Simulation summary

compound, symmetry, system, functional, density of states within about 0.4 eV of the Fermi level [states/eV per atom]
Mg3Ca, "Fm-3m, #225", -, DFT (r2SCAN), 0.480
Nb2CN, "P-3m1, #164", "neutral B at an interstitial site, 48 atoms per supercell", SCAN, 0.339